Simulation summary

crystal & symmetry & theory & result \\
\hline
Tl2Hf3Se4Br6 & P-3 & HSE06 & calculated minimum vertical gap between the valence and conduction bands 1.21 eV \\
tetragonal BaCrI4 & I4_1md, no. 109 & PBE & D_calc 4.12 g/cm^3; energy relative to the most stable decomposition products 127 meV per atom; cohesion energy 2.86 eV per atom \\